{"formula": "AuMoTi2(110) surface", "sg": "Fm-3m", "case": "6.7 Å thick", "xc": "DFT-HSE06", "calculated band gap [eV]": 0.0}
{"formula": "ZnNiHf2N(100) surface", "sg": "P4/nmm", "case": "6.8 Å thick", "xc": "DFT-PBEsol", "work function [eV]": 3.8}